Computed values

According to DFT-HSE06, a slab model of the (001) surface of SrPtIn (around 14 Å in thickness, indices relative to the ordered structure's axes) has a calculated band gap of 0.00 eV.
At the DFT-HSE06 level, Zr2PtSi2 (space group Immm) shows a calculated band gap of 0.00 eV.